DFT results

compound, system, theory, remark, energy of the transition state with respect to the separated reactants (free molecule and glass) [eV], reaction barrier measured from the molecule's most stable state beside the bond [eV]
a-CaMgSi2O6, "reaction Ca-O + H2 → Ca-H + H-O of one molecule with one Ca-O bond, one reaction site selected for a low transition state, bond length 2.31 Å, 6 O on the attacked Ca, 1 Si and 2 Ca on the leaving O, angles to that bond at O of 108° and 132°", PBE0-D3(BJ) on r²SCAN+rVV10 geometries, "barely checked against measurements; a learned potential made the glass; other bonds change too; probably about 0.2 eV too low, to judge by coupled cluster on molecules; the search is unsure in glasses with a metal; the attacked bond doesn't fully break", 0.77, 0.83